Computed values

When ZnPdScF7 (P21212) is calculated with r2SCAN meta-GGA, the mass density is 4.46 g/cm³, the formation energy ΔEcp relative to the most competing phases is 20 meV/atom and the cohesive energy Ec is 4.46 eV/atom. When Ba6Bi2O11 (P1) is calculated with HSE06 hybrid DFT, the calculated min. direct gap is 3.31 eV.